DFT results

When the Te_{Se} defect in Cd3S2Se in Fdd2 (1 in 4) is calculated with AM05 (remark: doubtful: it includes the strain energy of another functional's geometry), the ΔE_sub is 0.51 eV.
When Rh8Cu in I4/mmm is calculated with DFT-PBEsol, the second-order elastic constant C33 is 415.7 GPa, the second-order elastic constant C44 is 167.4 GPa, the Poisson's ratio νH in the Hill approximation is 0.288, the isotropic aggregate VP is 6.109 km/s, the transverse acoustic velocity vT in polycrystalline form is 3.335 km/s and the Debye temperature from elastic constants is 466.8 K.
We ran DFT (r2SCAN) on FeN2 in Pnnm and found that its cell volume per atom is 7.5 Å³/atom.
We ran MN15-L on the neutral He_{i} defect in Ta2NbMoB4 in Amm2 (24-atom cell) and found that its density of electronic states g(E) within roughly 0.4 eV on either side of the Fermi level is 0.334 states/eV per atom.
We ran DFT (LDA) on ZnCdV2O7 in C2 and found that its CBM effective mass is 1.80 m₀.
We ran hybrid DFT (HSE06) on the ScZrN2 (110) surface in P4/mmm (11.3 Å film) and found that its density of electronic states g(E) within roughly 0.2 eV on either side of the Fermi level is 0.228 states/eV per atom.
We ran r2SCAN+SOC on TiNb2Si3Ge3 in C2 and found that its density of electronic states g(E) within roughly 0.4 eV on either side of the Fermi level is 0.283 states/eV per atom and its enthalpy of mixing ΔH_mix from the C222 end members TiNb2Ge6 and TiNb2Si6 is 23.76 meV per atom.
We ran hybrid DFT (HSE06) on the TaIr4Al5 (101) surface in P4/mmm (8.7 Å film) and found that its vacuum work function is 4.05 eV.
When a (100) film of La2Ru2Ga2C (about 13 Å thick (on the ordered crystal's own axes)) is calculated with HSE12s+SOC, the density of electronic states g(E) within roughly 0.2 eV on either side of the Fermi level is 0.485 states/eV per atom.
We ran DFT (r2SCAN) on the neutral V_{Nb} defect in NbRu2Fe in P4/mmm (32-atom cell) and found that its average outward breathing displacement of the defect's nearest neighbours is -0.034 Å and its maximum host-atom displacement is 0.121 Å.
We ran vdW-DF3-opt1 on the SrMg2Pt (11-20) surface in R3m (11.5 Å film) (remark: doubtful) and found that its density of electronic states g(E) within roughly 0.2 eV on either side of the Fermi level is 0.468 states/eV per atom.
When the neutral V_{Pd} defect (next to 7 Ag, 1 Mg and 4 Pd) in MgPd6Ag5 in C2/m (36-atom cell) is calculated with DFT (r2SCAN), the density of electronic states g(E) within roughly 0.4 eV on either side of the Fermi level is 0.397 states/eV per atom.
We ran HSEsol on indium antimonide and found that its calculated max. energy gap near EF is 0.515 eV and its calculated energy gap between occupied and unoccupied states is 0.515 eV. As measured, it has a band gap of 0.18 eV (sphalerite, at Γ).
When Ni3Pt3Al2 in Fmmm is calculated with PET-OMat-S (machine-learned potential), the Voigt–Reuss–Hill shear modulus is 83.96 GPa, the polycrystalline Young's modulus (Hill) is 220.6 GPa, the Poisson's ratio νH in the Hill approximation is 0.314, the isotropic aggregate VP is 4.921 km/s, the transverse acoustic velocity vT in polycrystalline form is 2.565 km/s and the Debye temperature from elastic constants is 361.0 K.
We ran hybrid DFT (HSE06) on the neutral V_{Zn} defect in Sc3ZnO in Pm-3m (40-atom cell, from the pure elements) (remark: doubtful: it includes the strain energy of another functional's geometry) and found that its formation enthalpy is 4.28 eV.
We ran optB88-vdW on SbTe5 in P2/m and found that its density of electronic states g(E) within roughly 0.4 eV on either side of the Fermi level is 0.456 states/eV per atom.
When MnPdNi3 in C2 is calculated with DFT-PBEsol, the density of electronic states g(E) within roughly 0.4 eV on either side of the Fermi level is 1.247 states/eV per atom, the spin polarization ratio near the Fermi energy is -31.50 % and the largest local magnetic moment (spin contribution) is 3.396 Bohr magnetons.
We ran DFT-PBEsol on the Li_{Si} defect (site 3 of 5) in 15R-silicon carbide (1 in 35) and found that its total spin magnetic moment of the cell is 3 Bohr magnetons and its largest local magnetic moment (spin contribution) is 0.321 Bohr magnetons.
When the Si_{Ga} defect (10-fold site) in ScFeGa3 in Pm-3m (1 in 18) is calculated with PBEsol+DMFT, the largest local d moment surviving at long times in the paramagnet is 0.586 Bohr magnetons and the largest instantaneous d-shell moment m_inst is 1.831 Bohr magnetons.
When Au4Cu2ZrPbTe8 in Amm2 is calculated with DFT (r2SCAN), the formation energy from the elements is -0.17 eV atom⁻¹.
We ran DFT (LDA) on C substituting for Ge (site 7 of 7) in SnSi6Ge7 in Cm (1 in 21) (remark: doubtful: it includes the strain energy of another functional's geometry) and found that its ΔE_sub is 1.38 eV.
When Zr3Ni4Bi2Sb2 in I-42m is calculated with DFT-PBEsol, the CBM effective mass is 0.49 m₀.
When the N_{S} defect (next to 3 In and 1 Rh) in RhIn2S4 in Imma (1 in 16) is calculated with HISS+SOC, the density of electronic states g(E) within roughly 0.4 eV on either side of the Fermi level is 0.202 states/eV per atom.
When a thin (11-20)-oriented layer of BaSrF2 (about 9 Å thick (on the ordered crystal's own axes)) is calculated with DFT (r2SCAN), the density of electronic states g(E) within roughly 0.2 eV on either side of the Fermi level is 0.316 states/eV per atom.
We ran rVV10 on the I_{S} defect (site 4 of 4) in V2TaMoS8 in P-6m2 (1 in 24) and found that its unit-cell parameter a is 3.265 Å, its cell length c is 24.78 Å, its mean dopant–neighbour distance over the 3 closest atoms is 2.870 Å and its relative change in mean atomic volume is 2.092 %.
When the Sn_{In} defect (site 2 of 2) in In2Ga6AsSb7 in P1 (1 in 6) is calculated with SG4 (remark: doubtful: it includes the strain energy of another functional's geometry), the ΔE_sub is 0.35 eV.
We ran DFT (r2SCAN) on aluminum diboride in P-3m1 and found that its unit-cell parameter a is 2.992 Å and its cell length c is 3.266 Å.
We ran DFT-PBEsol on Fr2NbBr6 in Fm-3m and found that its Poisson's ratio νH in the Hill approximation is 0.276, its isotropic aggregate VP is 1.886 km/s, its transverse acoustic velocity vT in polycrystalline form is 1.050 km/s and its Debye temperature from elastic constants is 106.8 K.
We ran hybrid DFT (HSE06) on Ag2Al6As3PTe4 in Fmm2 and found that its cell volume per atom is 26.3 Å³/atom.
When the Ge_{As} defect in Pd2AsTe in P21/c (1 in 8) is calculated with HSE12, the density of electronic states g(E) within roughly 0.4 eV on either side of the Fermi level is 0.340 states/eV per atom.
When the Bi_{Si} defect in Cr3Si-type Nb3Si (1 in 16) is calculated with DFT-PBEsol, the density of electronic states g(E) within roughly 0.4 eV on either side of the Fermi level is 1.029 states/eV per atom.
When an isolated sheet of nickel diselenide in P-3m1 (3 layers) is calculated with optB86b-vdW, the calculated band gap is 0.00 eV.